Within ωB97M-V//ωB97X-D3(BJ), the RuCl4 + O⁺ + 2e⁻ channel in the electron ionization of gas-phase RuOCl4 (remark: not checked against measurements; a ground state's spin is unsure) is found to have a thermochemical threshold energy at 0 K of 16.68 eV.
gaseous Te(NCO)2 (name: bis(isocyanato)tellurium) was studied in B2GP-PLYP-D3(BJ)//ωB97X-D3(BJ) (remark: not checked against measurements), where its vertical ionization energy equals 8.77 eV, its adiabatic ionization energy equals 8.50 eV, its vertical electron affinity equals 0.68 eV, its adiabatic electron affinity equals 2.66 eV and its anion vertical detachment energy equals 3.98 eV.
MoF6 adsorbed on a full inhibitor layer of ethanol (bound by EtOH + OH* → C2H5O* + H2O; 3.4 per nm²), less one molecule per cell, on amorphous SiO$_{2}$ with 4.1 OH/nm² (1.45 nm² cell) was studied in optB88-vdW//r2SCAN+rVV10 (remark: not checked against measurements; one patch of a glass that a learned potential made; the slab has a lower form), where its molecular adsorption energy (negative if bound) equals -0.44 eV.
an N vacancy near the interface of SiO2 on GaN(1-100) (4.4 Å into the GaN from interface 2, at a site bonded to 4 Ga) was studied in DFT-r2SCAN (remark: one site in one model; one charge is only metastable; the same calculation in HSE06 missed its lab check), where its transition level above valence band of GaN (+3/+2) equals -0.19 eV, its transition level above valence band of GaN (+3/+1) equals -0.18 eV, its transition level above valence band of GaN (+2/+1) equals -0.18 eV and its transition level above valence band of GaN (0/-1) equals 2.56 eV.
Al on C's site at the coherent twin boundary on (111) in C [Fd-3m] (charge -1) was studied in PBEsol on r2SCAN geometries (remark: not checked against measurements), where its segregation energy (on the site nearest the fault plane, negative if bound) equals -0.262 eV and its segregation energy (on the lowest site near the fault, negative if bound) equals -0.324 eV.
the gas-phase reaction PtO(OH)⁻ → PtO + OH⁻ was studied in ωB97M-V//ωB97X-D3(BJ) (remark: not checked against measurements), where its dissociation energy at 0 K equals 4.54 eV.
Within r2SCAN on r2SCAN+rVV10 geometries, a surface Ru atom (bonded to 9 Ru, and to Cl and Al of the adsorbate; level with the adsorbate-free surface's top heavy atom) beside intact adsorbed AlMe2Cl on bare Ru(0001) surface (coverage 0.99 per nm²) (remark: at best metastable, as a reacted form is lower) is found to have a Bader charge of Ru (ground state) of -0.11 e and a Bader charge of Ru (with the core hole, counting its charge) of -0.35 e.
An In atom (bonded to 5 O; 3.09 Å from the defect) at interstitial H (charge -1; as a hydroxyl; nearest metals In at 2.5 Å, In at 2.7 Å, Zn at 2.8 Å, In at 2.8 Å and In at 3.1 Å) in a-InGaZnO$_{4}$ (low density, 5.24 g/cc) was studied in LAK on r2SCAN geometries (remark: such values missed their lab check, which had only other elements; a learned potential made the glass; metals trap two of the electrons, and in HSE06 such forms are almost never as stable as charge +1; includes a lasting rearrangement of the glass), where its quadrupole coupling C_Q of ¹¹⁵In equals 210 MHz.
the reaction Al(N(CH3)2)(EtCp)* → Al(N(CH3)2)* + (EtCp)* on Al/Ni-terminated NiAl(110) was studied in harmonic transition-state theory on RPBE//rev-vdW-DF2 (remark: no saddle, as the path falls straight to the products), where its log10 of the forward rate constant in s⁻¹ (200 °C) equals 0.2, its log10 of the forward rate constant in s⁻¹ (300 °C) equals 2.5, its log10 of the forward rate constant in s⁻¹ (400 °C) equals 4.1 and its log10 of the backward rate constant in s⁻¹ (300 °C, per site at unit coverages) equals 6.8.
Within harmonic transition-state theory on rev-vdW-DF2, SiCl$_{2}$* → SiCl* + Cl* on Mo(110) precovered with 14.3 Si/nm² (1.12 nm² cell) (remark: this method missed its lab check on clean surfaces' barriers; the surface itself rearranges; the layer rearranges into a higher form than its reference, and a lower one may exist) is found to have a log10 of the forward rate constant in s⁻¹ (200 °C) of 6.2, a log10 of the forward rate constant in s⁻¹ (300 °C) of 7.3 and a log10 of the forward rate constant in s⁻¹ (400 °C) of 8.1.
Within LAK + Landauer transport, the CsCl-type RuAl(110)/7.9 H atoms per nm²/CsCl-type RuAl(110) junction (listed from the bottom up, close-packed rows parallel) (remark: the same calculation in r2SCAN missed its lab check on sharp joins of pure metals; an idealized interface) is found to have a specific resistance of 0.280 fΩ m², a mean electron reflection probability of 27.5 % and a Landauer conductance per area of 0.9825 ×10¹⁵ S/m².
Within DFT-PBEsol, the band of the Si-B stretch of B bonded to two Cl and Si (mixed with the symmetric B-Cl stretch of Cl bonded to B; one mode per cell) at the reacting site after the step Si-H* + BCl3 → Si-BCl2* + HCl on Si(100)-(2×1), with one H on each dimer atom (1.2 nm² cell) (remark: the product may have lower forms) is found to have a harmonic wavenumber of 851 cm-1.